We ran DD-PBE0 on interstitial Cl in amorphous In-Ga-Zn oxide (In:Ga:Zn = 1:2:1) (at a site where it rests at charge -1 as a chloride ion, with Cl bonded to Zn at 2.30 Å, In at 2.94 Å, Fermi level at the conduction band minimum, against ½Cl2) (remark: a learned potential made the glass; not checked against measurements; one site in one model) and found that its E_form, charge state -1 is -0.47 eV.
We ran HSE06 on B on Y's site in YAl3N4 (Cm) (an ordered alloy) (remark: the host's gap may be too narrow) and found that its trap level Et − Ev (+2/0) is 1.10 eV and its trap depth Ec − Et (+2/0) is 2.64 eV.
We ran HSE06 on r²SCAN geometries on an O atom (bonded to 4 In; 2.96 Å from the defect) (the higher in coupling of 2 such) at an O vacancy (charge 0; the missing O was bonded to 3 In; nearest metals In at 1.7 Å, In at 2.1 Å, In at 2.1 Å, In at 3.1 Å and In at 3.6 Å) in amorphous 10:1:1 indium-gallium-zinc oxide (remark: such values missed their lab check; a learned potential made the glass; the sign means little, as η is near 1) and found that its oxygen-17 quadrupolar coupling C_Q is 2.05 MHz.
We ran harmonic transition-state theory on optB88-vdW//rev-vdW-DF2 on the elementary step COOH* → CO2* + H* on the Ni-terminated (100) surface of δ-Ni2Si (axes b < a < c) (remark: the same calculation in rev-vdW-DF2 missed its lab check on barriers) and found that its decadic logarithm of the forward rate coefficient in s⁻¹ at 200 °C is 2.1, its decadic logarithm of the forward rate coefficient in s⁻¹ at 300 °C is 4.1, its decadic logarithm of the forward rate coefficient in s⁻¹ at 400 °C is 5.5 and its lg(k_rev/s⁻¹) at 300 °C, site-normalised, unit coverages is 3.6.
When the reaction Mo(cht)(CO)3 → Mo(cht)(CO)2* + CO* (Mo(cht)(CO)3 = tricarbonyl(cycloheptatriene)molybdenum) on bare W(110) (1.13 nm² cell) is calculated with r²SCAN+rVV10, the lower limit of the transition-state imaginary frequency is 85 1/cm.
We ran HSE06 on a Sb-on-Al substitution (Sb_Al) in alpha-aluminum oxide (charge +1, spin 1/2, about C3 symmetry, nucleus: O with 3 Al at 1.85 to 1.97 Å and 1 Sb at 2.04 Å, 2.04 Å from the atom with the most spin, mean of 3 alike) (remark: this charge is never the stable one) and found that its ¹⁷O principal hyperfine coupling constant (smallest in magnitude) is -93.7 MHz, its ¹⁷O principal hyperfine coupling constant (middle by magnitude) is -93.8 MHz, its principal component of A(¹⁷O) with the largest absolute value is -176 MHz and its A_iso^core(¹⁷O) is 21.2 MHz.
We ran PBEsol on the band of the antisymmetric C-H stretch of CH2 bonded to C and Si (mixed with the antisymmetric C-H stretch of CH2 bonded to two C; one mode per cell) at the reacting site after the step O-H* + Si(nPr)(OMe)3 → O-Si(nPr)(OMe)2* + MeOH on amorphous SiO2 with 4.1 OH per nm² (1.5 nm² cell) (remark: such values missed their lab check in r2SCAN+rVV10; one small patch, and a learned potential made the glass; the product may have lower forms) and found that its wave number (harmonic) is 2968 1/cm.
When MoF6 adsorbed on a free monolayer of MoS2, with one top S in 16 missing (coverage 0.72 per nm², intact) is calculated with r²SCAN+rVV10 (remark: not checked against measurements; the gap nearly closes, so it's sensitive to the cell and method), the E_ads (negative for stable adsorption) is -0.38 eV.
When the reaction SiH3Cl* → SiH2Cl* + H* on Si-terminated tetragonal MoSi2(112) precovered with 14.5 F per nm² (1.24 nm² cell) is calculated with rev-vdW-DF2 (remark: this method missed its lab check on clean surfaces' barriers; the surface itself rearranges; the layer has a lower arrangement that the search missed; the layer rearranges into a higher form than its reference, and a lower one may exist; may include a further rebuilding of the surface), the barrier height from the adsorbed reactant to the transition state is 1.39 eV.
When boron–fluorine bond rupture by water in [B(OH)F2–F]⁻(aq) (3 further explicit waters, in pure water, dissociative path) is calculated with PBE0-D3(BJ)/SMD//B3LYP-D4 (remark: this method missed its lab check; the change with temperature is unreliable; rough, as its top isn't a saddle), the decadic logarithm of the Eyring–Polanyi rate per bond in s⁻¹ at 80 °C in neat water is -1.2 and the decadic logarithm of the Eyring–Polanyi rate per bond in s⁻¹ at 160 °C in neat water is 0.2.
When one Kr atom in vitreous AlN (at one cell's bottleneck, centred 0.85 Å from the nearest atom of the undisturbed glass, closest contact Kr to N 2.60 Å, at the transition state) is calculated with r²SCAN+rVV10 (remark: a learned potential made the glass; bonds of the glass change; the gas only turns or shifts at the saddle; a lower path may be missing), the atoms-in-molecules (AIM) charge on krypton is -0.17 e, the max. glass-atom displacement is 1.82 angstrom, the glass deformation energy E_def is 4.99 eV and the ΔE_strain remaining in the host after gas removal is 0.36 eV.
We ran CCSD(T)//ωB97X-D3(BJ) on gaseous ZrHCl (name: chlorohydridozirconium) (remark: not checked against measurements; spin-contaminated) and found that its EA_v is 1.07 eV.
We ran LAK on r²SCAN geometries on a Zn atom (bonded to 4 O at 1.93 to 2.09 Å) in amorphous 2:1:1 indium-gallium-zinc oxide (defect-free, quenched sample 2) (remark: such values missed their lab check; a learned potential made the glass) and found that its zinc-67 quadrupolar coupling C_Q is 16.2 MHz.
We ran rev-vdW-DF2 on an ordered monolayer of the phosphonic acid C12H11O3P (R-PO(OH)2 → RPO3H* + ½ H2, R = biphenyl-4-yl) on pristine Mo(110) (4.09 molecules per nm², 2 per cell) (remark: not checked against measurements) and found that its monolayer formation energy per molecule from the uncoated substrate and the vapor (negative values favorable) is -3.36 eV, its energy change per unit area on reaction of the gas with the uncoated surface (negative if energy is released) is -13.7 eV/nm² and its work function of the unfunctionalized surface is 4.84 eV.
When initially clean amorphous InGaZnO4 with 6.0 O atoms per nm² each replaced by 2 F (1.16 nm² cell) is calculated with r²SCAN+rVV10 (remark: one patch of a glass that a learned potential made), the mean Bader charge (added F bonded to 1 Ga and 1 Zn) is -0.75 e, the mean F-Zn bond length (added F bonded to 1 Ga and 1 Zn) is 2.113 Å and the mean F-Ga bond length (added F bonded to 1 Ga and 1 Zn) is 1.847 Å.
We ran r²SCAN-D4/SMD//B3LYP-D4 on the aqueous cleavage of the Ge-O bond of GeH(GeH3)2-OH (a cluster model of germanium) by HF with H3O⁺ (3 further explicit waters, etchant at 1 mol/L, its parts already together, associative path) (remark: this method missed its lab check) and found that its complexation free energy at 25 °C (reactant complex minus separated reactants) is 13.4 kJ/mol, its ΔG(separated reactants → intermediate adduct) at 25 °C is 12.8 kJ/mol and its product-complex free energy at 25 °C, referenced to the free reactants is 1.2 kJ/mol.
We ran transition-state theory on r²SCAN+rVV10 on an isolated Au adatom on Cu(111) under 1.5% biaxial tensile strain (remark: not checked against measurements; only a scale, as the barrier is under 3 kT) and found that its hopping rate per path in the easiest direction at 25 °C is 7.9e+10 s⁻¹, its hopping rate per path in the easiest direction at 100 °C is 1.4e+11 s⁻¹, its hopping rate per path in the easiest direction at 250 °C is 2.6e+11 s⁻¹ and its hopping rate per path in the easiest direction at 400 °C is 3.6e+11 s⁻¹.
When D022 TaNi3 (I4/mmm) (averaged over orientations, single crystal with fully diffuse surfaces) is calculated with PBEsol + a Boltzmann size-effect model (remark: not checked against measurements; its bulk resistivity comes from a calculation that missed its lab check), the film resistivity ρ at t = 5 nm, T = 295 K is 22.5 micro-ohm cm, the film resistivity ρ at t = 10 nm, T = 295 K is 16.3 micro-ohm cm, the film resistivity ρ at t = 20 nm, T = 295 K is 12.9 micro-ohm cm and the film resistivity ρ at t = 50 nm, T = 295 K is 10.8 micro-ohm cm.
When Zn and Zr co-doped wurtzite AlN (25% and 25% of cation sites, respectively) (stress-free, one quasi-random Al24Zn12Zr12N48 cell, uniform polarization reversal through the layered hexagonal structure) is calculated with LDA (remark: not checked against measurements), the ferroelectric switching barrier is 94.7 meV per formula unit, the end-point energy difference of the switching path (final minus initial) at fixed dopant arrangement is -4.1 meV per formula unit and the Psp (half the switching charge along c) is 107.2 μC/cm2.
We ran HSE06 ΔSCF on r²SCAN geometries on an O vacancy defect (Vac_O) in bixbyite scandia (charge +2, atom: Sc with 5 O at 1.96 to 2.09 Å, 2.3 Å from the defect) (remark: such values missed their lab check, which had only other elements) and found that its Sc 2p XPS chemical shift vs. the equivalent site in the defect-free crystal is 0.45 eV and its Sc 2p core-level binding energy shift relative to the average over Sc sites in the perfect crystal is 0.54 eV.
We ran r²SCAN + spin-orbit coupling + Boltzmann transport with a constant relaxation time on InTe (Fm-3m) (r2SCAN structure) (remark: the same calculation in r2SCAN missed its lab check on Hall coefficients for a constant mean free path; without dispersion, so weakly bound layers or chains may lie too far apart) and found that its ordinary Hall coefficient for ωcτ ≪ 1 at 295 K (RH < 0 for electrons) is -3.80 ×10⁻¹⁰ m³/C.
We ran HSE06 at r²SCAN's lattice on an O interstitial (O_i) in monoclinic hafnia (P21/c, monoclinic) (charge -2, C1 symmetry) and found that its ⟨d(O–Hf)⟩ over 2 Hf neighbors of the defect O is 2.088 angstrom.
We ran DD-RSH-CAM on a Ni-on-Al substitution (Ni_Al) in alpha-aluminium fluoride (R-3c, rhombohedral) (remark: this method missed its lab check on levels) and found that its ZPL position for electron capture by a center of charge 0 is 8.48 eV, its relaxation energy E_rel (electron capture, initial charge 0) is 1.55 eV, its mean phonon energy ħω for electron capture at q = 0 is 92 meV, its lower-bound estimate of the Huang–Rhys parameter S for electron trapping in charge state 0 is 16.8, its classical barrier height Eb for radiationless electron capture at defect charge 0 is 7.73 eV and its emission maximum assuming radiative electron capture by a center of charge 0 is 6.93 eV.
We ran transition-state theory on ωB97M-V//r²SCAN+rVV10 with a CCSD(T) cluster correction on the etch step (*C)3Si(OH) + HF(g) + HF(g) → (*C)3SiF + HF(g) + H2O(g) (HF replacing OH, with a second HF as the proton's relay) on 4H-SiC(0001), with one OH on each top Si atom (0.98 nm² cell) (remark: r2SCAN+rVV10 missed its lab check on barriers; on the hexagonally stacked one of this polytype's two terraces) and found that its base-10 logarithm of the forward rate constant in s⁻¹ at 25 °C, with the adsorbed state as the initial state is -24.4, its base-10 logarithm of the forward rate constant in s⁻¹ at 250 °C, with the adsorbed state as the initial state is -9.1 and its base-10 logarithm of the forward rate constant in s⁻¹ at 600 °C, with the adsorbed state as the initial state is -1.1.